| Formula | Space group | System | Functional | Remark | Result |
|---|---|---|---|---|---|
| single N adatom on bare W-terminated WC(0001) | - | - | transition-state theory on RPBE with r2SCAN+rVV10's prefactor | the same calculation in r2SCAN+rVV10 missed its lab check on barriers | adatom hop rate per path along the easy diffusion direction at 25 °C 0.00036 s⁻¹; adatom hop rate per path along the easy diffusion direction at 100 °C 0.74 s⁻¹; adatom hop rate per path along the easy diffusion direction at 250 °C 4500 s⁻¹; adatom hop rate per path along the easy diffusion direction at 400 °C 560000 s⁻¹ |
| gaseous Ni(OH)(dmamp) | - | name: (1-dimethylamino-2-methyl-2-propoxo)(hydroxo)nickel | B2GP-PLYP-D3(BJ)//ωB97X-D3(BJ) | not checked against measurements; spin-contaminated | AIE 8.44 eV |
| Si3N4 on the polar planes of GaN | - | N dangling bond (backed by two Si and one Ga) (charge +1; 1.4 Å into the amorphous Si3N4 from the interface at the Ga face (0001) of GaN; nearest its centre are N at 0.0 Å, N at 1.5 Å and Si at 1.9 Å) in a stack | PBEsol on HSE06 geometries | atoms' shifts narrowly missed their lab check; one small model of the interface | initial-state N 1s XPS shift produced by the defect at a single atomic site 3.2 Å from its center 0.40 eV; initial-state N 1s XPS shift produced by the defect at a single atomic site 3.3 Å from its center 0.38 eV |
| 4H-SiC(0001), otherwise H-terminated | - | reaction H(g) + CH3* → CH2* + H2(g) (abstraction by a radical) at a surface Si atom, adjacent Si-H group, surface supercell of 0.98 nm² | transition-state theory on ωB97M-V//r2SCAN+rVV10 | r2SCAN+rVV10 missed its lab check on barriers | decadic logarithm of the rate per available site in 1/s, from the gas phase over the barrier, at 1 Torr and 1100 °C 3.4; decadic logarithm of the rate per available site in 1/s, from the gas phase over the barrier, at 1 Torr and 1350 °C 3.7; decadic logarithm of the rate per available site in 1/s, from the gas phase over the barrier, at 1 Torr and 1600 °C 3.9 |
| Ti on Ga's site near the interface of amorphous HfO2 on amorphous InGaZnO4 | - | 2.9 Å into the amorphous InGaZnO4 from interface 1 | r²SCAN | one site in one model; shallow levels aren't counted | q for E_VBM ≤ E_F ≤ E_CBM in a-InGaZnO4 1 e |
| interstitial H near the interface of Al2SiO5 on GaN(0001) | - | 2.8 Å into the amorphous Al2SiO5 from interface 2, the N face, (000-1), of GaN against Al2SiO5, bonded to 1 O at charge +1, bonded to 1 Al at charge -1 | HSE | one site in one model; a metastable level; this method missed its lab check | (0/-1) charge transition level above the VBM of GaN 1.50 eV; thermodynamic transition level (0/-1), energy below the conduction band edge of GaN 1.71 eV; ε(0/-1) − E_VBM, a-Al2SiO5 2.41 eV; trap depth below the conduction band of amorphous Al2SiO5, 0/-1 transition 3.31 eV |
| a-InGaZnO4 at a low density of 5.53 g/cm³ | - | O atom (neighbours Ga at 1.83 Å (which has 4 O), Ga at 1.86 Å (4 O), In at 2.25 Å (6 O)), quenched, defect-free, sample ID 5, 1 eV broadening applied, energy calibrant: measured ZnO peak | r2SCAN with half a core hole | not checked against measurements; a learned potential made the glass | peak absorption cross section at the oxygen K edge (1st peak out of 4) 1.09 Mb; σ_abs at O K-edge peak 2 of 4 1.11 Mb; σ_peak (O K-edge XAS, peak 3 of 4) 0.68 Mb; O K-edge XAS intensity at the top of peak 4 of 4 (as a cross section) 0.48 Mb |
| rhombohedral BaTiO3 | R3m | interstitial Li | HSE | - | closest lithium–oxygen distance, charge state +1 1.92 angstrom; closest lithium–oxygen distance, charge state 0 1.92 angstrom |